With PBEsol, we obtain for the neutral V_Si defect (next to 1 Ge, 3 Mo, 2 Nb and 4 Si) in Nb2Mo2Ge3Si5 [Amm2] (36-atom cell) a DOS near E_F (about ±0.4 eV) of 0.412 states/eV per atom.
Calculations on the Cu_Ni defect (site 1 of 2) in Ni3RuPt2 [C2/m] (8.33% Cu) with PBEsol yield a unit-cell edge length a of 4.603 angstrom, a unit-cell edge length b of 7.963 angstrom, a c-axis length of 4.423 angstrom, an average of the 12 shortest interatomic distances from the doping site of 2.629 angstrom and a relative change in volume per atom of 0.221 %.
With SevenNet-0 (machine-learned potential), we obtain for the neutral H_i defect in NbO [Pm-3m] (24-atom cell, O-rich) a formation enthalpy of 0.54 eV.
With r2SCAN+D3(BJ), we obtain for the neutral V_F defect in LiF2H [R-3m] (under -2% of biaxial strain in the (0001) plane (on the ordered crystal's own axes), 32-atom cell, from the pure elements) (remark: doubtful: it includes the strain energy of another functional's geometry) a formation enthalpy of 6.57 eV.